crystal & system & functional & remark & nuclear quadrupole coupling constant C_Q of ¹⁷O [MHz] \\
\hline
non-crystalline InGaZnO$_{4}$ formed by cooling at 270 kelvin per picosecond & O atom (bonded to 1 In and 2 Ga at 1.81 to 2.13 Å), defect-free quenched configuration #4 & LAK on r2SCAN geometries & such values missed their lab check; a learned potential made the glass & 4.14 \\